First-principles data

Q: What does DFT-PBE give for TaNiSi (F-43m, #216) (remark: doubtful: it includes the strain energy of another functional's geometry)?
A: The formation energy is -0.29 eV/atom.

Q: What does vdW-DF-cx give for GaVTe4 (P-6m2, #187) (remark: doubtful: it includes the strain energy of another functional's geometry)?
A: The formation energy is -0.08 eV/atom.